Calculated properties

AlWNb [Imm2, no. 44], pressurized to 16 GPa
functional: PBE
mean density of states in a window of roughly ±0.2 eV centred on EF: 0.390 states/eV per atom
mean magnitude of the group velocity on the Fermi surface: 4.934 10⁵ m/s

ZrCd2 [Fd-3m, no. 227]
functional: PBEsol
remark: without LO-TO splitting
top zone-centre optical mode: 252 1/cm

NbReS4, sheet
functional: r2SCAN
remark: doubtful: the k-points may have missed a band edge, or a crossing of bands
CBM effective mass: 0.87 m₀

WMoS3Se [Cm, no. 8], (100) biaxial strain, ε = +0.75%
functional: PBE+D3(BJ)
remark: doubtful
CBM effective mass: 0.59 m₀

Cr2AlNbSe6 [R3, no. 146]
functional: PET-OMat-S (machine-learned potential)
min. optical phonon freq. at Γ (imag. as negative): 107.0 1/cm

Si5C3Ge2 [R3m, no. 160]
functional: MACE-MPA-0 (machine-learned potential)
volume per atom: 14.8 Å³/atom

Zr2Cu [I4/mcm, no. 140]
functional: LAK
mean density of states in a window of roughly ±0.2 eV centred on EF: 1.141 states/eV per atom

LiMnF3 [R-3c, no. 167]
functional: WC
remark: not the ground state
net magnetization: 1.00 μB/atom